1. Bi3SbSe6 (space group R3m): SCAN (remark: doubtful: it includes the strain energy of another functional's geometry) formation energy -0.28 eV/atom
2. CdSc4Te7 (space group P-3m1): rev-vdW-DF2 formation energy -1.06 eV/atom
3. ordered TiSi0.5Ge0.5 (space group P-6m2), under biaxial strain of +2% in the (11-20) plane: DFT (LDA) (remark: doubtful) density of states within about 0.2 eV of the Fermi level 0.593 states/eV per atom
4. LaBaPI2 (space group P-6m2), at p = 6 GPa: r²SCAN+rVV10 lattice constant a 4.554 Å, lattice constant c 10.89 Å, density 4.763 g/cm³, mean distance to the nearest neighbour 3.057 Å, mean distance from the La site to its 3 nearest neighbours 2.630 Å
5. MnFePtNi5 (space group Pmmm): DFT-PBE volume 12.0 Å³/atom
6. InGa5P3As3 (space group Pm), uniaxial [100] strain of -3%: GFN1-xTB (tight binding) energy relative to the unstrained cell 5.586 meV/atom, uniaxial stress, positive in tension -2.568 GPa
7. ordered Sn0.75Si0.75Ge0.5C (space group P3m1): rev-vdW-DF2 density of states within about 0.4 eV of the Fermi level 0.138 states/eV per atom
8. WReS3Te (space group P3m1): PBE+D3(BJ) volume 18.6 Å³/atom